α-cristobalite SiO2(101) with 4.9 single silanols per nm², reaction O-HfCl3* + tBuOH → O-HfCl2(OtBu)* + HCl (co-reactant's ligand exchange; following O-H* + HfCl4 → O-HfCl3* + HCl; the grafted Hf is bonded to one O and one OH of the surface), 1.63 nm² cell | r2SCAN+rVV10 | H-Cl distance at the transition state (a bond that the reaction forms) 1.67 Å | Hf-O distance at the transition state (a bond that the reaction forms) 2.05 Å | O-H distance at the transition state (a bond that the reaction breaks) 1.10 Å | Hf-Cl distance at the transition state (a bond that the reaction breaks) 3.64 Å | lower bound on the transition state's imaginary frequency 49 cm-1
polar orthorhombic (Pca21) Hf₀.₅Zr₀.₅O₂ with Cd on 6.25% of the cation sites and compensating vacancies on 3.12% of the O sites, stress-free, one quasi-random Hf15Zr15Cd2O62 cell, lowest unconstrained path found for polarization reversal in 32 formula units | HSE06 on r2SCAN+rVV10 geometries | calculated band gap (at the transition state) 4.70 eV